r2SCAN molecular dynamics predicts that one impact of a neutral 35 eV Ar atom on bare Si0.5Ge0.5(100), with buckled dimers (p(2×2)) (incident along the normal, aimed at a point 0.1 Å from the highest Si atom, on a line that passes 0.10 Å from Si 0.9 Å below the top and 1.97 Å from Ge 3.1 Å below the top, slab at 0 K, depths below the host's highest atom, negative above it) (remark: one trajectory, not a mean) has a kinetic energy of the projectile (at 38.6 fs) of 1.40 eV, a kinetic energy of the projectile (at 62.6 fs) of 1.29 eV, a kinetic energy of the projectile (at 111.4 fs) of 1.72 eV, a kinetic energy of the projectile (at 156.4 fs) of 1.57 eV, a kinetic energy of the projectile (at 204.4 fs) of 1.67 eV and a kinetic energy of the projectile (at 246.4 fs) of 1.75 eV. r2SCAN molecular dynamics gives one impact of a neutral 25 eV Br atom on pristine Si(100) in the p(2×2) asymmetric-dimer structure (normal impact, in-plane distance from the aim point 1.79 Å for outermost-layer Si and 0.84 Å for Si at depth 1.4 Å, sample at 0 K, depths referenced to the topmost host atom, negative outward) (remark: one trajectory, not a mean) a kinetic energy of the projectile (at 1.1 fs) of 25.64 eV, a kinetic energy of the projectile (at 9.1 fs) of 26.10 eV, a kinetic energy of the projectile (at 17 fs) of 26.81 eV, a kinetic energy of the projectile (at 24.8 fs) of 27.32 eV, a kinetic energy of the projectile (at 32.6 fs) of 25.36 eV and a kinetic energy of the projectile (at 38.5 fs) of 21.76 eV. r2SCAN molecular dynamics predicts that one impact of a neutral 75 eV Ar atom on clean (110)-oriented tungsten surface (impact along the surface normal, target point offset 0.1 Å from the center of the largest top-layer opening, initial lateral distances 1.57 and 1.73 Å to top W atoms, substrate temperature 0 K, depths referenced to the highest host atom, positive inward) (remark: one trajectory, not a mean) has a kinetic energy of the projectile (at 319.7 fs) of 4.54 eV. r2SCAN molecular dynamics gives one impact of a neutral 25 eV He atom on amorphous Si3N4 bearing fluorine and NH in a rearranged geometry (normal incidence, impact parameter 1.77 Å to H (0.7 Å above the top) and 1.30 Å to N (at the top), slab at 0 K, depths below the host's highest atom, negative above it) (remark: one trajectory, not a mean; a learned potential made the glass) a kinetic energy of the projectile (at 11.9 fs) of 9.66 eV, a kinetic energy of the projectile (at 13.1 fs) of 10.46 eV, a kinetic energy of the projectile (at 27.5 fs) of 8.76 eV, a kinetic energy of the projectile (at 42.1 fs) of 13.38 eV, a kinetic energy of the projectile (at 55 fs) of 13.25 eV and a kinetic energy of the projectile (at 70.4 fs) of 13.56 eV. r2SCAN molecular dynamics gives one impact of a neutral 25 eV Ar atom on TiN(111), with a full layer of O in the places of the next N (normal incidence, impact parameter 0.46 Å to O (0.9 Å above the top) and 1.34 Å to Ti (at the top), slab at 0 K, depths below the host's highest atom, negative above it) (remark: one trajectory, not a mean) a kinetic energy of the projectile (at 1.2 fs) of 25.02 eV, a kinetic energy of the projectile (at 7.1 fs) of 24.85 eV, a kinetic energy of the projectile (at 13 fs) of 23.20 eV, a kinetic energy of the projectile (at 20.4 fs) of 13.80 eV, a kinetic energy of the projectile (at 23.1 fs) of 9.60 eV and a kinetic energy of the projectile (at 32.2 fs) of 3.10 eV. r2SCAN molecular dynamics gives one impact of a neutral 50 eV Ar atom on clean (110)-oriented molybdenum surface (incidence angle 75° from the surface normal, impact parameters 1.79 and 1.24 Å to two top-layer Mo atoms, slab at 0 K, depth measured from the topmost host atom, positive inward) (remark: one trajectory, not a mean) a kinetic energy of the projectile (at 25.9 fs) of 49.90 eV, a kinetic energy of the projectile (at 30.1 fs) of 49.82 eV, a kinetic energy of the projectile (at 61.4 fs) of 46.84 eV, a kinetic energy of the projectile (at 94 fs) of 47.83 eV, a kinetic energy of the projectile (at 128 fs) of 48.81 eV and a kinetic energy of the projectile (at 161.9 fs) of 48.80 eV. r2SCAN molecular dynamics gives one impact of a neutral 50 eV Ar atom on AlN(0001) with 0.75 ML NH2 and 0.25 ML NH3 on top Al sites (incidence angle 0° from the normal, closest approach of the incident line 0.88 Å to H 0.5 Å up and 0.77 Å to H 0.3 Å up from the top, substrate temperature 0 K, depths taken below the uppermost host atom, with negative values above it) (remark: one trajectory, not a mean) a kinetic energy of the projectile (at 0.8 fs) of 50.02 eV, a kinetic energy of the projectile (at 5 fs) of 49.75 eV, a kinetic energy of the projectile (at 9.2 fs) of 47.20 eV, a kinetic energy of the projectile (at 13.5 fs) of 34.96 eV, a kinetic energy of the projectile (at 14.4 fs) of 31.21 eV and a kinetic energy of the projectile (at 19.3 fs) of 16.21 eV.